First-principles data

## tantalum trisulfide (P1̄, No. 2)
vdW-DF3-opt2 results
formation energy: -0.84 eV/atom

## copper gallium disulfide (Pna2₁, No. 33)
r2SCAN results
formation energy: -0.70 eV/atom

## InAuNb₆ (Pmna, No. 53)
r2SCAN results
formation energy: -0.09 eV/atom

## NiCo₃Si₈ (Pm3̄m, No. 221)
r2SCAN results
formation energy: -0.42 eV/atom

## PdCu₂O₃ (C2/c, No. 15)
r²SCAN+U results
formation energy: -0.78 eV/atom

## Zr₄Hf₃Sc₈ZnN₁₆ (R3̄m, No. 166)
r2SCAN results
formation energy: -1.99 eV/atom

## LaPdAs (P63/mmc)
r2SCAN results
formation energy: -1.40 eV/atom

## Hf₃Sc (P6₃/mmc, No. 194)
r2SCAN results
formation energy: 0.01 eV/atom

## ZrW2N4 (Cc)
r2SCAN results
formation energy: -1.10 eV/atom

## TiKO₂ (I4̄2d, No. 122)
r²SCAN+U results
formation energy: -2.55 eV/atom

## BeSiP2 (C222)
r2SCAN results
formation energy: -0.45 eV/atom

## AuGa2Te4 (R-3m)
optB86b-vdW results
formation energy: -0.11 eV/atom

## Sr₄GeSiB₄O₁₄ (P4̄, No. 81)
r2SCAN results
formation energy: -2.87 eV/atom

## GaHgEr (P6₃mc, No. 186)
r2SCAN results
formation energy: -0.63 eV/atom

## Ti₂Mg₄O₃N₃ (P3̄m1, No. 164)
PBEsol results
formation energy: -2.19 eV/atom

## Co₄Fe₃Si (Im3̄m, No. 229)
r2SCAN results
formation energy: -0.29 eV/atom

## CdCu₂SiS₄ (Pmc2₁, No. 26)
HSE06 results
formation energy: -0.66 eV/atom

## Pt2Nb3O7 (Pmma)
r2SCAN results
formation energy: -2.28 eV/atom

## RuBa₄Si (P4/nmm, No. 129)
r2SCAN results
formation energy: -0.32 eV/atom

## Ca₂Sr₂Li₂Ge₂Te₄Se₃ (R3̄m, No. 166)
r²SCAN+rVV10 results
formation energy: -1.39 eV/atom

## silicon disulfide (I4₁/acd, No. 142)
r²SCAN+rVV10 results
formation energy: -0.75 eV/atom
experimental value: SiS2 (Ibam): formation enthalpy -250.6 kJ/mol, or -0.8658 eV/atom (298 K)

## MgHfO2 (R3m)
r2SCAN results
formation energy: -2.67 eV/atom

## ZnLaON (R3m, No. 160)
HSE06 results
formation energy: -1.53 eV/atom

## PbYDy₂B (P4/mmm, No. 123)
r2SCAN results
formation energy: -0.55 eV/atom